Calculated properties

compound & symmetry & system & method & result & measured \\
\hline
IrNbSi & Pnma, orthorhombic & (100) face, 6.4-Å-thick slab & GGA-PBEsol & electronic density of states near the Fermi level (within about 0.2 eV) 0.528 states/eV per atom & - \\
α-SnO & P4/nmm & sheet, 1 layer & GGA-PBEsol & computed smallest direct gap 3.125 eV & bulk SnO (P4/nmm): smallest direct gap = 2.27 eV \\
α-O4Sr2V & I4/mmm, tetragonal & (001) face, 6.3-Å-thick slab & GGA-PBE & electronic density of states near the Fermi level (within about 0.2 eV) 0.390 states/eV per atom; degree of spin polarisation around EF 84.08 %; max. atomic spin moment ms 0.558 μB & - \\
Na2CdSiO4 & C2221 & Ge substituting for Si, 1 in 4 & r²SCAN & substitution energy 3.7 eV & - \\
C3Si5 & P-43m, cubic & - & Tersoff (force field) & mixing energy relative to C and Si in the Fd-3m structure -125.5 meV per atom & - \\
AsB2N & P-4m2, tetragonal & substitutional Te impurity at the As site, 1/8 substitution & DFT-LDA & computed HOMO-LUMO energy gap ΔEHL 0.000 eV & - \\
Cd2Se3TeZn2 & Pmm2, orthorhombic & substitutional Sb impurity at the Se site (site 2 of 2), 1/12 substitution & GGA-PBE & substitution energy 2.2 eV & - \\
ordered Sn0.5Si0.5C & P3m1, trigonal & substitutional Al impurity at the Si site (site 1 of 3), 1/9 substitution & MACE-MPA-0 (machine-learned potential) & substitution energy -0.1 eV & - \\
γ-InSe & - & 2D form, layer count 3 & rev-vdW-DF2 & IP 5.7 eV & - \\
1H-AlCaSi & - & substitutional Sn impurity at the Si site, 1/8 substitution & r²SCAN & unit cell dimension a 4.231 Å; c lattice constant 4.424 Å; average nearest-neighbor distance at the 3-coordinate dopant site 2.561 Å; relative change in mean atomic volume 2.312 % & - \\
C3HfNbW2 & R3m, rhombohedral & - & r²SCAN & unit cell dimension a 3.134 Å; c lattice constant 30.21 Å & - \\
costibite (CoSSb) & - & (100) face, 5.4-Å-thick slab & GGA-PBEsol & net magnetization 0.1 μ_B/atom & - \\
Al3N8Nb3 & Pm, monoclinic & - & DFT-LDA & computed E_gap 1.6 eV & - \\
LiNaNbO6Ta & R3, rhombohedral & - & GGA-PBE & elastic stiffness constant C33 207.7 GPa; elastic stiffness constant C44 46.36 GPa; max. Γ phonon freq. (computed cell) 886.9 cm-1; ΔH_mix relative to Li2TaNbO6 (R3) and Na2TaNbO6 (R3) 16.59 meV per atom; Voigt-Reuss-Hill Poisson ratio ν_VRH 0.266; aggregate compressional wave velocity VP 5.615 km/s & - \\
As2PbPd2 & P4/nmm, tetragonal & (100) face, 6.6-Å-thick slab & GGA-PBE & mean nearest-neighbour (NN) spacing 2.596 Å; extent of the slab's atomic coordinates along the surface normal 5.063 Å; minimum interatomic distance 2.451 Å & - \\
Ge2Si4W3 & I4/mmm, tetragonal & - & GGA-PBE & formation enthalpy -0.2 eV/atom & - \\